Computed values

* RbBa4O4 (space group I4/m): r2SCAN (remark: the magnetic order is undecided) maximum on-site magnetic moment 0.05 Bohr magnetons, magnetisation μ0M 0.05 T, absolute value of the spin polarization at EF 36 %
* Ag2CoGeO4 (space group Pc): r²SCAN+U (remark: the magnetic order is undecided) maximum on-site magnetic moment 2.50 Bohr magnetons, magnetisation μ0M 0.00 T, energy of the lowest non-ferromagnetic order relative to the ferromagnetic state 0.0 meV per magnetic atom
* titanium monoxide (space group P-62m): r²SCAN+U maximum on-site magnetic moment 0.56 Bohr magnetons, magnetisation μ0M 0.00 T, absolute value of the spin polarization at EF 0.00 %, energy of the lowest non-ferromagnetic order relative to the ferromagnetic state -23 meV per magnetic atom
* Mn3Ni5 (space group Cmmm): r2SCAN maximum on-site magnetic moment 3.59 Bohr magnetons, magnetisation μ0M 0.75 T, absolute value of the spin polarization at EF 52 %, energy of the lowest non-ferromagnetic order relative to the ferromagnetic state -23 meV per magnetic atom
* Mn4Fe(OH)10F9·2H2O (space group P1): r²SCAN+rVV10 maximum on-site magnetic moment 3.89 Bohr magnetons, magnetisation μ0M 0.15 T, energy of the lowest non-ferromagnetic order relative to the ferromagnetic state -5 meV per magnetic atom
* Na4Ag2MnCl8 (space group P4/nmm): r²SCAN+rVV10 maximum on-site magnetic moment 4.46 Bohr magnetons, magnetisation μ0M 0.00 T, energy of the lowest non-ferromagnetic order relative to the ferromagnetic state -1 meV per magnetic atom
* Sc2VO4 (space group P-1): r2SCAN maximum on-site magnetic moment 2.00 Bohr magnetons, magnetisation μ0M 0.00 T, energy of the lowest non-ferromagnetic order relative to the ferromagnetic state -304 meV per magnetic atom
* Cu4As7TeO24 (space group C2): r2SCAN (remark: the magnetic order is undecided) maximum on-site magnetic moment 0.64 Bohr magnetons, magnetisation μ0M 0.09 T, absolute value of the spin polarization at EF 100 %, energy of the lowest non-ferromagnetic order relative to the ferromagnetic state 2 meV per magnetic atom
* MnGaO3 (space group P-1): r2SCAN maximum on-site magnetic moment 3.19 Bohr magnetons, magnetisation μ0M 0.00 T, energy of the lowest non-ferromagnetic order relative to the ferromagnetic state -26.5 meV per magnetic atom
* Ba3NiAs2Cl4 (space group P2_1/m): r²SCAN+rVV10 (remark: the magnetic order is undecided) maximum on-site magnetic moment 0.22 Bohr magnetons, magnetisation μ0M 0.02 T, absolute value of the spin polarization at EF 38 %, energy of the lowest non-ferromagnetic order relative to the ferromagnetic state -1 meV per magnetic atom
* BaNi4O8 (space group R-3m): HSE06 maximum on-site magnetic moment 1.70 Bohr magnetons, magnetisation μ0M 0.00 T, energy of the lowest non-ferromagnetic order relative to the ferromagnetic state -3 meV per magnetic atom
* LiAg16Hg6RuSi8O32 (space group P1): r2SCAN (remark: the magnetic order is undecided) maximum on-site magnetic moment 1.74 Bohr magnetons, magnetisation μ0M 0.04 T, energy of the lowest non-ferromagnetic order relative to the ferromagnetic state 0.0 meV per magnetic atom
* Fe7Co16BeSn7P (space group I4mm): r2SCAN maximum on-site magnetic moment 3.18 Bohr magnetons, magnetisation μ0M 1.23 T, absolute value of the spin polarization at EF 100 %, energy of the lowest non-ferromagnetic order relative to the ferromagnetic state 67 meV per magnetic atom
* Ba2La2Sb3 (space group I213): r²SCAN+rVV10 maximum on-site magnetic moment 0.20 Bohr magnetons, magnetisation μ0M 0.04 T, absolute value of the spin polarization at EF 76 %, energy of the lowest non-ferromagnetic order relative to the ferromagnetic state 16 meV per magnetic atom
* Ni4Be2Zn2Si (space group I4mm): r2SCAN (remark: the magnetic order is undecided) maximum on-site magnetic moment 0.17 Bohr magnetons, magnetisation μ0M 0.00 T, absolute value of the spin polarization at EF 0.00 %, energy of the lowest non-ferromagnetic order relative to the ferromagnetic state 0.0 meV per magnetic atom
* MnAlReO7 (space group P-3): r²SCAN+U+rVV10 (remark: the magnetic order is undecided) maximum on-site magnetic moment 2.58 Bohr magnetons, magnetisation μ0M 0.31 T, energy of the lowest non-ferromagnetic order relative to the ferromagnetic state 0.0 meV per magnetic atom